- orthorhombic Cu2GeSe3(0 1 0) slab (Cmc2_1, no. 36), 10.1 Å thick layer: PBEsol+D3(BJ) EA 4.44 eV
- tetragonal AgLuTe2(0 0 1) slab (P-42_1m, no. 113), 9.2 Å thick layer: HSE06 EA 3.30 eV
- KMnF3 (P21/m), (001) surface, 8.8 Å film: HSEsol (remark: not the ground state) EA 1.91 eV
- orthorhombic ordered RbCl0.2I0.8(0 1 0) slab (Immm, no. 71), 10.8 Å thick layer: HSE06 EA 1.35 eV
- orthorhombic SnHgCu2S4(1 1 0) slab (Pmn2_1, no. 31), 10.1 Å thick layer: N12 EA 4.24 eV
- rhombohedral AlIn4N2As3(11-20) slab (R3m, no. 160), 7.8 Å thick layer: BEEF-vdW EA 4.73 eV
- monoclinic B5P2AsSb2(1 0 0) slab (C2, no. 5), 15.3 Å thick layer: r2SCAN EA 4.44 eV
- trigonal FeRaLiF6(11-20) slab (P312, no. 149), 10.6 Å thick layer: HSE06 EA 4.08 eV
- In2PSb (Cm), (010) surface, 4.4 Å film: r2SCAN EA 3.54 eV
- Ga2In2P3As, slab cut parallel to the (11-20) plane, ~10 Å thick, indexed on the ordered crystal's axes: PBEsol EA 3.90 eV
- rhombohedral SnZnF6(10-10) slab (R-3, no. 148), 6.0 Å thick layer: sX-LDA EA 6.23 eV
- PbClI (P3m1), sheet, 3 layers: r2SCAN+rVV10 (remark: doubtful) EA 3.72 eV